Computed values

When a (101̄1)-oriented surface of hexagonal LiPd (space group P6̄m2) is calculated with PET-MAD, on structures that it relaxed and DFT didn't (remark: on the Li side of (10−11)), the E_a(H₂(g) dissociative adsorption, MLIP//MLIP) is 0.00 eV.